Task: estimate the DFT-HSE06 result for monoclinic AgAlBrGaS3 [Cm] (1/1 SL).
Answer: average distance between Ga and its 4 nearest neighbours 2.292 angstrom and average distance between Al and its 4 nearest neighbours 2.281 angstrom